| Formula | Symmetry | Case | Theory | Surface energy σ [J/m²] |
|---|---|---|---|---|
| Cu2 Hf1 Zn1 | #225 | (331) slab | r2SCAN+rVV10 | 2.24 |
| AlB2-type TaB2 | P6/mmm | (11-22) surface | DFT-LDA | 2.25 |
| Au1 Sc2 | #62 | (013) slab | DFT-LDA | 1.63 |
| Al2 Li1 Rh1 | #225 | (111) slab, differently terminated | r2SCAN+rVV10 | 1.55 |
| In1 Li2 Rh1 | #216 | (210) slab | r2SCAN+rVV10 | 1.32 |
| ZrCu2Zn | Fm-3m | (221) surface | r2SCAN+rVV10 | 2.23 |
| Au2 Zn1 Zr1 | #225 | (110) slab | r2SCAN+rVV10 | 1.66 |
| B6 Os8 Y3 | #69 | (001) slab | r2SCAN+rVV10 | 2.91 |